Calculated properties

Q: What does rev-vdW-DF2//r²SCAN+rVV10 give for the reaction O-[C5H13O2Si]* + Hf(NMe2)4 → O-Hf(NMe2)3* + [C5H13O2Si]NMe2 (Hf(NMe2)4 = tetrakis(dimethylamido)hafnium) at a full inhibitor layer of trimethoxy(propyl)silane (bound by Si(nPr)(OMe)3 + H* → SiC5H13O2* + CH4O; 2.8 per nm²), less one molecule per cell, on amorphous SiO2 with 4.1 OH per nm² (1.45 nm² cell) (remark: not checked against measurements; one patch of a glass that a learned potential made; the slab has a lower form)?
A: The energy change of reaction from isolated reactants to adsorbed products is 0.20 eV and the ΔE, separated reactants → separated products is -0.51 eV.

Task: estimate the ωB97M-V//ωB97X-D3(BJ) result for gaseous SnH3(NHMe) (name: trihydrido(methylamido)tin).
Answer: N 2p character of the vertically ionized orbital 76 %, H 1s character of the vertically ionized orbital 16 % and √⟨r²⟩ of the orbital emptied upon vertical ionization 1.5 angstrom

Task: estimate the transition-state theory with Eckart tunneling on ωB97M-V//ωB97X-D3(BJ) result for the gas-phase reaction Hf(MeCp)2(CH3)2 + SiH3OH → Hf(OSiH3)(MeCp)(CH3)2 + MeCpH (second reactant: a molecular model of a lone silanol, in its smallest model; surface modeled: silica; MeCpH: 1-methylcyclopentadiene) (remark: not checked against measurements; part of the path wasn't followed, so the barrier may be higher).
Answer: log10 k at 100 °C (high-pressure limit, k in cm³ molecule⁻¹ s⁻¹) -23.9, log10 k at 200 °C (high-pressure limit, k in cm³ molecule⁻¹ s⁻¹) -22.1, log10 k at 300 °C (high-pressure limit, k in cm³ molecule⁻¹ s⁻¹) -20.9 and log10 k at 400 °C (high-pressure limit, k in cm³ molecule⁻¹ s⁻¹) -20.0

Q: What does r²SCAN give for an O atom (bonded to 3 In and 1 Zn; to 2 In and 1 Zn without the defect; 3.29 Å from the defect) at interstitial H (charge -1; as H on metal; nearest metals Zn at 1.6 Å, In at 2.0 Å, Ga at 2.9 Å, Ga at 3.1 Å and In at 3.3 Å) in low-density amorphous structure of InGaZnO4 at 5.24 grams per cubic centimetre (remark: not checked against measurements; a learned potential made the glass; usually not the lowest form at this charge; without the cell's charged background, about 0.2 eV higher per unit of positive charge; with the core hole its sign may differ)?
A: The initial-state O 1s core-level shift (CLS) from the mean O binding energy in the defect-free film is -0.47 eV and the O 1s binding energy shift in the initial-state approximation, relative to the same atom without the defect is -0.28 eV.

Task: estimate the HSE06//r²SCAN+rVV10 result for β-Si3N4(0001) with 6.0 NH2 and 6.0 NH per nm², after replacing 0.7 NH2 per nm² by Br (1.50 nm² slab cell).
Answer: vacuum level offset between the modified and unmodified surfaces (modified minus unmodified), referenced to the bulk-like region of the slab 0.34 eV

Task: estimate the optB88-vdW//rev-vdW-DF2 result for Ru(cyclo[CCHCHCHCH])Cp adsorbed on Ru(10-11) (remark: the same calculation in rev-vdW-DF2 missed its lab check).
Answer: formation energy w.r.t. Ru(s) + CH4(g) + H2(g) 8.39 eV

Q: What does r²SCAN + a Boltzmann size-effect model give for MgAg2Cd (Fm-3m) ((111) single crystal, in-plane transport perpendicular to [10-1], fully diffuse surface scattering (p = 0)) (remark: not checked against measurements; its bulk resistivity comes from a calculation that missed its lab check)?
A: The film resistivity ρ at t = 5 nm, T = 295 K is 14.3 μΩ-cm, the film resistivity ρ at t = 10 nm, T = 295 K is 9.54 μΩ-cm and the film resistivity ρ at t = 20 nm, T = 295 K is 6.91 μΩ-cm.

Q: What does ωB97X-D3(BJ) give for gaseous Nb(OEt)2⁻ (triplet, anion of: diethoxoniobium)?
A: The Nb partial atomic charge (Hirshfeld) is -0.22 e, the Hirshfeld charge on each ethoxo ligand is -0.39 e, the Hirshfeld spin on Nb is 2.02 and the Hirshfeld spin population on each ethoxo ligand is -0.01.

Task: estimate the ωB97X-D3(BJ) result for gaseous TeF6⁻ (doublet, anion of: tellurium hexafluoride).
Answer: Te partial atomic charge (Hirshfeld) 0.73 e, Hirshfeld atomic charge of each F -0.29 e, Hirshfeld spin on Te 0.24 and Hirshfeld spin population ρ_spin of each F 0.13

Q: What does HSE06 on r²SCAN geometries give for the inversion domain boundary of the type IDB* on (10-10) in AlN (P63mc) (remark: not checked against measurements)?
A: The fault energy per unit area is 242 mJ/m².

Q: What does r²SCAN-D4/SMD//B3LYP-D4 give for the cleavage of the Si–Si bond in the Si cluster model SiH2(OH)-SiH(SiH3)2 by HF in water (3 added explicit waters, c(etchant) = 1 mol/L, along the associative path) (remark: this method missed its lab check)?
A: The complexation free energy at 25 °C (reactant complex minus separated reactants) is 17.4 kJ mol⁻¹, the Gibbs free energy of the first transition state (Si-F bond formation and H transfer) relative to the separated reactants at 25 °C is 52.3 kJ mol⁻¹, the Gibbs free energy at 25 °C of adduct intermediate Int1 referenced to the infinitely separated reactants is 42.5 kJ mol⁻¹, the G(TS2) − G(separated reactants) for the Si–Si bond-breaking step at 25 °C is 67.9 kJ mol⁻¹, the Gibbs energy of the 2nd intermediate with respect to the infinitely separated reactants at 25 °C (bond ruptured, new group attached to the centre) is 46.8 kJ mol⁻¹ and the ΔG(separated reactants → TS3) at 25 °C with 3 H transfers in TS3 is 44.0 kJ mol⁻¹.

Q: What does PBE0-D3(BJ)//ωB97X-D3(BJ) give for gaseous Pt(CO)4 (name: tetracarbonylplatinum) (remark: not checked against measurements)?
A: The ionization energy without geometry relaxation is 9.27 eV, the adiabatic electron affinity for forming the anion as weakly bound fragments is 0.80 eV and the vertical detachment energy of the anion (weakly bound fragments) is 1.57 eV.

Q: What does rev-vdW-DF2 give for the sublimation Ga2(C3H7S)6(s) → Ga2(C3H7S)6(g) (C3H7S has SMILES CC(C)[S-]) (molecular crystal, space group P-1, 1 formula unit per primitive cell, hypothetical packing copied from the Al analogue, an ordered model of a disordered crystal) (remark: this method missed its lab check on differences between like compounds; this functional's sublimation energies depend on the pseudopotentials)?
A: The electronic energy change on sublimation (no vibrational terms) is 160.9 kJ mol⁻¹, the enthalpy of sublimation at 298 K, estimated as the static sublimation energy minus 2RT is 155.9 kJ mol⁻¹, the energy required to separate the crystal into isolated molecules frozen at their crystal geometry is 179.5 kJ mol⁻¹ and the energy change on relaxing an isolated molecule from its crystal geometry is -18.6 kJ mol⁻¹.

Q: What does GGA-PBEsol give for antisite disorder in Al3Lu (Pm-3m) (long-range order parameter 0.00, where 1 is ordered and 0 random) (remark: the lattice partly rebuilt itself on relaxing; a cell changed shape, which a film might not allow)?
A: The minimum Lu–Lu nearest-neighbor distance is 3.06 angstrom, the smallest separation between any lutetium atom and its nearest aluminum neighbour is 2.78 angstrom and the minimum Al–Al nearest-neighbor distance is 2.52 angstrom.

Q: What does r²SCAN give for the symmetric Σ17 (530)[001] tilt boundary in bcc Mo with P atoms at the interface (interstitial, 3.46 solute atoms/nm²) (remark: the solute changed the boundary's structure)?
A: The shortest P-Mo contact is 2.37 angstrom, the Bader-analysis charge state of the phosphorus solute (negative = electrons gained) is -1.12 e and the solute-induced expansion normal to the boundary (relative to the clean boundary) is 0.31 angstrom.

Q: What does PBEsol on HSE06 geometries give for the N-F pair (N(i)–F(C)) in 4H-SiC (4H polytype, charge +1, spin 1/2, on the hexagonal site of C, about Cs symmetry, nucleus: N with 3 Si at 1.78 to 1.86 Å and 1 F at 1.96 Å, part of the defect and with the most spin) (remark: a lower, rearranged state exists)?
A: The isotropic ¹⁴N hfcc is 21.5 MHz, the dipolar hyperfine coupling T of ¹⁴N (A∥ = A_iso + 2T) is 28.5 MHz, the ¹⁴N NQCC is 1.28 MHz and the Voronoi spin population of the atom is 0.538 electrons.